Calculated properties

parallel bilayer of HfS2 on GaS midway between AbbA BcA and AbbA CaB stacking, sites labeled bottom to top, uppercase for anions and lowercase for cations, strained to the same lattice parameter
functional: optB86b-vdW
remark: not checked against measurements
electrostatic potential step (vacuum above minus below): -27.1 mV